Calculations on Zr16AlSi7 [I422] with r²SCAN yield a bulk modulus of 127 GPa.
Calculations on BMnO₃ [No. 15] with r2SCAN+U yield a free energy of adsorbed OH of 1.62 eV, an overpotential of oxygen evolution of 1.00 V, a free energy of the step from OH to O of 2.23 eV and a distance from 1.6 eV of the free energy of the step from OH to O of 0.63 eV.
Calculations on boron in an interstitial position (Bᵢ) in Ni₃Si₄ [No. 166] with r²SCAN yield a change of the cell's net moment with one B atom added of 0.00 μB.
With r2SCAN, against HSE06's band edges, we obtain for nickel on the copper site (NiCu) in CuNbO₃ [No. 12] a defect's donor level, below the conduction-band bottom of 1.07 eV, a defect's deepest level, from the nearer band edge of 1.07 eV, a defect's acceptor level, above the valence-band top of 1.77 eV, a defect's classical barrier to capture of 0.39 eV and a peak energy of the acceptor's emission of 0.76 eV.
With r2SCAN, against HSE06's band edges, we obtain for tin on the niobium site (SnNb) in monoclinic Nb₁₂O₃₃W a defect's donor level, below the conduction-band bottom of 2.19 eV, a defect's acceptor level, above the valence-band top of 1.25 eV, a defect's deepest level, from the nearer band edge of 1.25 eV, a peak of the defect's emission of 1.00 eV and a defect's classical barrier to capture of 0.19 eV.
Calculations on Mg₃Nb₂O₈ [No. 12] with DD-RSH-CAM with spin-orbit coupling yield a calculated band gap of 7.71 eV.
With r2SCAN for the defects, against the other code's G0W0 band edges, we obtain for corundum-type Mg₄O₉Ta₂ a p-type doping limit above G0W0's valence-band top of 2.31 eV and a n-type doping limit below G0W0's conduction-band bottom of 0.83 eV.
Calculations on phosphorus in an interstitial position (Pᵢ) in ordered In₁.₅Ga₀.₅O₃ [No. 148] with a hydrogen-like model (on r2SCAN's band mass) (remark: a hydrogen-like estimate) yield a defect's donor level, below the conduction-band bottom of 0.02 eV.
Calculations on the Ag₆InLi₁₂(0001) surface [No. 148] with r²SCAN yield a surface energy of 0.67 J/m².
Calculations on O₇₂Sr₁₁V₂₄Zn [No. 6] with r²SCAN yield a volume of 12.4 Å³ per atom.
With r2SCAN+U+rVV10, we obtain for the AsLaNi₂O₆(001) surface [No. 1] (remark: may be polar) a surface energy of 1.33 J/m².
Calculations on AgBa₂O₃ [No. 71] with r²SCAN yield a bulk modulus of 86 GPa.
Calculations on Li2CaO2 [P-3m1] with r2SCAN+U ΔSCF, scaled to measurement yield an estimated energy of Eu²⁺'s lowest 4f-5d absorption of 2.01 eV.
With r2SCAN+U+rVV10, we obtain for NiO₄Sb₂ [No. 135] a shear modulus of 20 GPa and a Young's modulus of 54 GPa.
With the study of a defect in DD-RSH-CAM (with r2SCAN+rVV10's lattice and size correction), we obtain for palladium on the silver site (PdAg) in Ag₃Ge₅P₆ [No. 217] a defect's acceptor level by DD-RSH-CAM, above the valence-band top of 0.26 eV and a defect's deepest level by DD-RSH-CAM, from the nearer band edge of 0.26 eV.
Calculations on Pt₃Sc₂Si₅ [No. 72] with r²SCAN yield a density of 8.36 g/cm³, an energy above competing phases of 36 meV/atom, a cohesive energy of 5.72 eV/atom and a states at Fermi level of 0.26 per eV per atom.